DFT results

monoclinic Mg₅Pd₂In₅ (C2/m) was studied in r²SCAN, where its interband ε2 (0.5 eV) equals 106, its interband ε2 (0.75 eV) equals 63, its interband ε2 (1 eV) equals 51, its interband ε2 (1.25 eV) equals 38, its interband ε2 (1.5 eV) equals 30 and its interband ε2 (2 eV) equals 18.
tetragonal Pt₂PdIn (P4/mmm) was studied in r²SCAN, where its interband ε2 (0.5 eV) equals 31, its interband ε2 (0.75 eV) equals 32, its interband ε2 (1 eV) equals 29, its interband ε2 (1.25 eV) equals 29, its interband ε2 (1.5 eV) equals 39 and its interband ε2 (2 eV) equals 26.
Within r²SCAN, rhombohedral La₆CoRh₂Pd (R3) is found to have an interband ε2 (0.5 eV) of 57, an interband ε2 (0.75 eV) of 38, an interband ε2 (1 eV) of 36, an interband ε2 (1.25 eV) of 29, an interband ε2 (1.5 eV) of 25 and an interband ε2 (2 eV) of 18.
Within r²SCAN, Y2Rh2Ag (P4/mbm) is found to have an interband ε2 (0.5 eV) of 20, an interband ε2 (0.75 eV) of 27, an interband ε2 (1 eV) of 29, an interband ε2 (1.25 eV) of 30, an interband ε2 (1.5 eV) of 29 and an interband ε2 (2 eV) of 25.
Within r²SCAN, SrCa2Au6 (Immm) is found to have an interband ε2 (0.5 eV) of 36, an interband ε2 (0.75 eV) of 20, an interband ε2 (1 eV) of 13, an interband ε2 (1.25 eV) of 14, an interband ε2 (1.5 eV) of 15 and an interband ε2 (2 eV) of 14.
tetragonal Cu₅Au₂Zn (I4/mmm) was studied in r²SCAN, where its interband ε2 (3 eV) equals 5.6 and its interband ε2 (5 eV) equals 5.0.
Sr2Ir3ZnSi4 (P-4m2) was studied in r²SCAN, where its interband ε2 (3 eV) equals 8.6 and its interband ε2 (5 eV) equals 6.4.
Within r²SCAN, monoclinic Pd₆Cu₂Sb (C2/m) is found to have an interband ε2 (0.5 eV) of 115, an interband ε2 (0.75 eV) of 57, an interband ε2 (1 eV) of 37, an interband ε2 (1.25 eV) of 33, an interband ε2 (1.5 eV) of 25 and an interband ε2 (2 eV) of 15.